Na3LaAc2Te6 (space group C2/m) was studied in TM, where its energy of mixing from NaAcTe2 and NaLaTe2 in the R-3m structure equals 2.455 meV/atom.